{"compound": "diamond(100)-(2×1), with one F on each dimer atom", "system": "etch step F(g) → F (on the site's own C), with the surface's C-C parted (the first reaction of F• near the C-C back bond of (*C)2(*CF)CF), 1.01 nm² cell", "method": "r2SCAN+rVV10", "interatomic C-F distance in the activated complex (bond made by the reaction) [Å]": 1.91, "lower bound on the imaginary-mode wavenumber of the transition state [cm-1]": 269}